compound & space group & case & method & result \\
\hline
C2H10BN & P21/c & at 3 GPa & HSE06+D3 & calculated energy band gap 7.93 eV \\
BaAl₂PbO₆ (barium aluminum lead oxide) & No. 148 & - & N12 & volume per atom 14.6 Å3/atom \\